Computed values

otherwise hydrogen-covered, 2×1-reconstructed (001) surface of silicon, reaction GeH3SiH3(g) → GeH2SiH3* + H* (dissociative adsorption) at the two atoms of one dimer (bare Si and bare Si), 2.36 nm² surface cell / HSE06-D3(BJ)//r2SCAN+rVV10 (remark: its k-points omit Γ, so the gap may be too wide) / calculated initial band gap E_g of the thin slab with its surface states 1.56 eV / E_HOMO − E_vac of the slab before the reaction step -5.34 eV / lowest unoccupied energy level of the starting slab with respect to vacuum -3.78 eV / calculated energy gap of the thin slab including surface states at the reaction's saddle point 1.80 eV / calculated post-reaction bandgap of the thin slab with surface states included and the products still adsorbed 2.40 eV
Si0.5Ge0.5(100)-(2×1), with one H on each dimer atom, etch step (*GeH)(*Si)2Si(OH) + H2O(g) + H2O(g) → (*GeH)(*Si)Si(OH)2 + *SiH + H2O(g) (H2O breaking the Si-Si back bond, with a second H2O as the proton's relay), at the Si that starts bonded to O at 1.66, Si at 2.35, Si at 2.36 and Ge at 2.47 Å, whose 2.36 Å bond breaks, 1.22 nm² cell / r2SCAN+rVV10 (remark: its k-points omit Γ, so the gap may be too wide; one random arrangement of the alloy) / calculated energy gap E_g of the thin slab with its surface states prior to the reaction 1.62 eV / calculated E_gap (thin slab, incl. surface states, TS) 1.50 eV / calculated thin-slab band gap including surface states after the reaction step and removal of any gaseous product 1.74 eV
H-covered 4H-SiC(000-1), reaction CH4(g) + H* → CH3* + H2(g) (exchange with a surface group; the two bonds swap partners) at a surface C atom, 0.98 nm² cell / HSE06-D3(BJ)//r2SCAN+rVV10 (remark: its k-points omit Γ, so the gap may be too wide) / calculated initial band gap E_g of the thin slab with its surface states 3.81 eV / E_HOMO − E_vac of the slab before the reaction step -4.56 eV / lowest unoccupied energy level of the starting slab with respect to vacuum -0.75 eV
hydroxylated α-Al₂O₃(0001), with 15.3 bridging OH per nm², reaction O-H* + SiF4 → O-SiF3* + HF (first ligand exchange), 1.37 nm² surface cell / HSE06-D3(BJ)//r2SCAN+rVV10 / calculated initial band gap E_g of the thin slab with its surface states 5.65 eV / E_HOMO − E_vac of the slab before the reaction step -6.32 eV / lowest unoccupied energy level of the starting slab with respect to vacuum -0.67 eV / calculated thin-slab band gap including surface states after the reaction and removal of any gaseous product 6.09 eV / E_HOMO (slab, vs. vacuum, after reaction, any gas product removed) -7.03 eV / vacuum-aligned lowest empty level of the slab after reaction and purge of any gaseous product -0.94 eV
non-crystalline Si₂N₂O with functional groups at areal densities of 1.7 nm⁻² (NH₂), 3.4 nm⁻² (OH) and 3.4 nm⁻² (NH), etch step (*O)2Si(OH)2 + H2O(g) → (*O)Si(OH)3 + *OH (H2O breaking the Si-O back bond; once the site has reacted with 1 H2O), scission of the 1.60 Å bond at the Si with starting Si-O bonds of 1.60, 1.63, 1.63 and 1.63 Å, in-plane cell area 1.18 nm² / HSE06-D3(BJ)//r2SCAN+rVV10 (remark: one patch of a glass that a learned potential made; one site of one small amorphous model; the surface is metastable, as it has a lower form) / calculated energy gap E_g of the thin slab with its surface states prior to the reaction 5.28 eV / E_HOMO − E_vac of the slab before reaction -6.56 eV / pre-reaction lowest unoccupied energy level of the slab with respect to vacuum -1.28 eV / calculated E_gap (thin slab, incl. surface states, TS) 5.27 eV
bare bixbyite In2O3(111), etch step SF4(g) → F (on 2 In) + SF3 (on 1 O) (SF4 breaking its S-F bond), 1.78 nm² cell / HSE06-D3(BJ)//r2SCAN+rVV10 / calculated energy gap E_g of the thin slab with its surface states prior to the reaction 2.35 eV / E_HOMO − E_vac of the slab before reaction -7.22 eV / pre-reaction lowest unoccupied energy level of the slab with respect to vacuum -4.87 eV / calculated bandgap of the thin slab with surface states in the adsorbed-product configuration 2.39 eV
bare (110)-oriented InAs substrate, etch step Br2(g) → Br (on 1 As) + Br (on 1 In) (Br2 breaking its Br-Br bond), 1.57 nm² supercell / HSE06-D3(BJ)//r2SCAN+rVV10 (remark: its k-points omit Γ, so the gap may be too wide; the saddle may be that of another motion) / calculated E_gap (thin slab, incl. surface states, TS) 1.33 eV
Ge(111) surface with each topmost Ge atom bonded to one H atom, etch step (*Ge)SiF3 → *GeF + SiF2(g) (SiF2 leaving), 1.25 nm² supercell / HSE06-D3(BJ)//r2SCAN+rVV10 (remark: its k-points omit Γ, so the gap may be too wide) / calculated energy gap E_g of the thin slab with its surface states prior to the reaction 1.82 eV / E_HOMO − E_vac of the slab before reaction -5.27 eV / pre-reaction lowest unoccupied energy level of the slab with respect to vacuum -3.45 eV / calculated thin-slab band gap including surface states after the reaction step and removal of any gaseous product 1.81 eV / highest occupied eigenvalue of the reacted slab, referenced to the vacuum level, with no gas-phase products present -5.17 eV / lowest unoccupied eigenvalue of the reacted slab, referenced to the vacuum level, with no gas-phase products present -3.36 eV
amorphous SiO2 with 1.4 free OH per nm², etch step (*O)3Si(OH) + H2O(g) + H2O(g) → (*O)2Si(OH)2 + *OH + H2O(g) (H2O breaking the Si-O back bond, with a second H2O as the proton's relay), at the Si that starts bonded to O at 1.62, O at 1.64, O at 1.64 and O at 1.66 Å, whose 1.66 Å bond breaks, 1.45 nm² cell / HSE06-D3(BJ)//r2SCAN+rVV10 (remark: one patch of a glass that a learned potential made; one site of one small amorphous model; the surface is metastable, as it has a lower form) / calculated energy gap E_g of the thin slab with its surface states prior to the reaction 6.89 eV / E_HOMO − E_vac of the slab before reaction -8.95 eV / pre-reaction lowest unoccupied energy level of the slab with respect to vacuum -2.05 eV / calculated E_gap (thin slab, incl. surface states, TS) 6.53 eV / calculated thin-slab band gap including surface states after the reaction step and removal of any gaseous product 6.87 eV / highest occupied eigenvalue of the reacted slab, referenced to the vacuum level, with no gas-phase products present -8.57 eV
β-Si₃N₄(0001) terminated with 6.0 NH₂ and 6.0 NH groups per nm², reaction Ta-N-H* + AlCl3 → Ta-N-AlCl2* + HCl (next cycle's ligand exchange; following N-H* + TaCl5 → N-TaCl4* + HCl and then N-TaCl4* + NH3 → N-TaCl3(NH2)* + HCl and then N-TaCl3(NH2)* + NH3 → N-TaCl2(NH2)2* + HCl and then N-TaCl2(NH2)2* + NH3 → N-TaCl(NH2)3* + HCl and then N-TaCl(NH2)3* + NH3 → N-Ta(NH2)4* + HCl; the grafted Ta is bonded to one NH of the surface), 1.50 nm² surface cell / HSE06-D3(BJ)//r2SCAN+rVV10 / calculated initial band gap E_g of the thin slab with its surface states 4.10 eV / E_HOMO − E_vac of the slab before the reaction step -4.96 eV / lowest unoccupied energy level of the starting slab with respect to vacuum -0.86 eV / calculated thin-slab band gap including surface states after the reaction and removal of any gaseous product 4.10 eV / E_HOMO (slab, vs. vacuum, after reaction, any gas product removed) -5.53 eV / vacuum-aligned lowest empty level of the slab after reaction and purge of any gaseous product -1.42 eV
Al₀.₅Ga₀.₅N(0001) surface, elsewhere covered by H, reaction NH2* + H* → NH3(g) (recombinative desorption) at two neighbouring top atoms (Ga-NH2 and Ga-H), top layer 75% H-covered, surface cell of 1.02 nm² / HSE06-D3(BJ)//r2SCAN+rVV10 (remark: its k-points omit Γ, so the gap may be too wide; one random arrangement of the alloy; the surface rearranged as it relaxed) / calculated energy gap of the thin slab including surface states at the reaction's saddle point 2.33 eV / calculated thin-slab band gap including surface states after the reaction and removal of any gaseous product 1.98 eV / E_HOMO (slab, vs. vacuum, after reaction, any gas product removed) -5.88 eV / vacuum-aligned lowest empty level of the slab after reaction and purge of any gaseous product -3.90 eV
OH-terminated amorphous Ta₂O₅ (4.7 OH nm⁻²), etch step HBr(g) → Br (held as an anion, near the surface but with no covalent bond to it) + H (on 1 O) (HBr splitting its H-Br bond, starting over Ta and O), 1.27 nm² supercell / HSE06-D3(BJ)//r2SCAN+rVV10 (remark: one patch of a glass that a learned potential made; the surface is metastable, as it has a lower form) / calculated energy gap E_g of the thin slab with its surface states prior to the reaction 4.80 eV / E_HOMO − E_vac of the slab before reaction -7.42 eV / pre-reaction lowest unoccupied energy level of the slab with respect to vacuum -2.62 eV / calculated bandgap of the thin slab with surface states in the adsorbed-product configuration 3.96 eV
hydroxylated wurtzite ZnO(0001), with 5.6 bridging OH per nm², reaction O-H* + SnCl4 → O-SnCl3* + HCl (first ligand exchange), 1.08 nm² cell / HSE06-D3(BJ)//r2SCAN+rVV10 (remark: the polar slab has an unscreened field) / calculated initial band gap E_g of the thin slab with its surface states 2.82 eV / E_HOMO − E_vac of the slab before the reaction step -4.97 eV / lowest unoccupied energy level of the starting slab with respect to vacuum -2.15 eV
bare rutile GeO2(110), etch step NF3(g) → F (on 1 Ge) + NF2 (on 1 O) (NF3 breaking its N-F bond), 1.07 nm² cell / HSE06-D3(BJ)//r2SCAN+rVV10 (remark: sensitive to the slab's thickness) / calculated energy gap E_g of the thin slab with its surface states prior to the reaction 3.49 eV / E_HOMO − E_vac of the slab before reaction -9.17 eV / pre-reaction lowest unoccupied energy level of the slab with respect to vacuum -5.68 eV / calculated E_gap (thin slab, incl. surface states, TS) 1.59 eV / calculated bandgap of the thin slab with surface states in the adsorbed-product configuration 3.54 eV
bare hexagonal La2O3(0001), etch step CH2F2(g) → CH2F (on 1 La and 1 O) + F (on 3 La), with the surface's La-O formed (CH2F2 breaking its C-F bond), 1.20 nm² cell / HSE06-D3(BJ)//r2SCAN+rVV10 / calculated energy gap E_g of the thin slab with its surface states prior to the reaction 5.38 eV / E_HOMO − E_vac of the slab before reaction -6.45 eV / pre-reaction lowest unoccupied energy level of the slab with respect to vacuum -1.07 eV / calculated E_gap (thin slab, incl. surface states, TS) 3.88 eV / calculated bandgap of the thin slab with surface states in the adsorbed-product configuration 5.15 eV
OH-terminated amorphous InGaZnO₄ (6.9 OH nm⁻²), reaction O-H* + InCp → O-In* + CpH (first ligand exchange), 1.16 nm² surface cell / HSE06-D3(BJ)//r2SCAN+rVV10 (remark: one patch of a glass that a learned potential made) / calculated initial band gap E_g of the thin slab with its surface states 3.00 eV / E_HOMO − E_vac of the slab before the reaction step -6.69 eV / lowest unoccupied energy level of the starting slab with respect to vacuum -3.68 eV / calculated energy gap of the thin slab including surface states at the reaction's saddle point 1.79 eV / calculated thin-slab band gap including surface states after the reaction and removal of any gaseous product 2.55 eV / E_HOMO (slab, vs. vacuum, after reaction, any gas product removed) -6.21 eV
hydroxylated m-HfO₂(001) (7.6 bridging OH nm⁻²), reaction O-H* + O-Sn(NMe2)3* → (O)2Sn(NMe2)2* + HNMe2 (later ligand exchange; following O-H* + Sn(NMe2)4 → O-Sn(NMe2)3* + HNMe2; the grafted Sn is bonded to two O and one OH of the surface), 1.06 nm² surface cell / HSE06-D3(BJ)//r2SCAN+rVV10 / calculated initial band gap E_g of the thin slab with its surface states 3.62 eV / E_HOMO − E_vac of the slab before the reaction step -5.36 eV / lowest unoccupied energy level of the starting slab with respect to vacuum -1.74 eV / calculated energy gap of the thin slab including surface states at the reaction's saddle point 3.94 eV / calculated thin-slab band gap including surface states after the reaction and removal of any gaseous product 4.42 eV / E_HOMO (slab, vs. vacuum, after reaction, any gas product removed) -5.77 eV
clean (112̄0) surface of AlN, neutral Mg atom on Al's site, 1.07 nm² surface cell / HSE06-D3(BJ)//r2SCAN+rVV10 (remark: its k-points omit Γ, so the gap may be too wide) / calculated E_g,slab (surface states included), Mg in the outermost atomic layer 1.60 eV / highest occupied level of the slab with Mg in the top atomic layer, relative to vacuum -5.89 eV / vacuum-aligned LUMO of the slab with magnesium in the top atomic layer -4.29 eV / calculated E_g of the slab (surface states included) with Mg in layer 2 1.33 eV / E_HOMO (vs. vacuum), Mg in the first subsurface atomic layer -6.17 eV / lowest unoccupied level of the slab with Mg in the second atomic layer, relative to vacuum -4.84 eV
bare GaAs(110), etch step (*As)2(*AsBr)GaBr → the surface without it + GaBr(g) (GaBr leaving; once the site has reacted with 1 Br2), 1.35 nm² cell / HSE06-D3(BJ)//r2SCAN+rVV10 (remark: a structure isn't fully relaxed; it's only for a move to another site; its electronic state is in doubt; its k-points omit Γ, so the gap may be too wide; the saddle may be that of another motion) / calculated E_gap (thin slab, incl. surface states, TS) 0.42 eV
monolayer WSe2, etch step ClF3(g) → ClF2 (near the surface, with no covalent bond to it) + F (on 1 Se), where the ClF2 is held as an anion (ClF3 breaking its Cl-F bond), 1.51 nm² supercell / HSE06-D3(BJ)//r2SCAN+rVV10 (remark: its k-points omit Γ, so the gap may be too wide) / calculated energy gap E_g of the thin slab with its surface states prior to the reaction 2.17 eV / E_HOMO − E_vac of the slab before reaction -5.55 eV / pre-reaction lowest unoccupied energy level of the slab with respect to vacuum -3.38 eV / calculated bandgap of the thin slab with surface states in the adsorbed-product configuration 1.61 eV
bare (110)-oriented In₀.₅Ga₀.₅As substrate, etch step *AsH + HBr(g) → Br (on 1 In) + *AsH-H (HBr splitting its H-Br bond; once the site has reacted with 1 HBr), 1.46 nm² supercell / HSE06-D3(BJ)//r2SCAN+rVV10 (remark: its k-points omit Γ, so the gap may be too wide; the alloy is an ordered stand-in) / calculated energy gap E_g of the thin slab with its surface states prior to the reaction 2.00 eV / E_HOMO − E_vac of the slab before reaction -5.78 eV / pre-reaction lowest unoccupied energy level of the slab with respect to vacuum -3.78 eV / calculated E_gap (thin slab, incl. surface states, TS) 1.94 eV / calculated bandgap of the thin slab with surface states in the adsorbed-product configuration 1.97 eV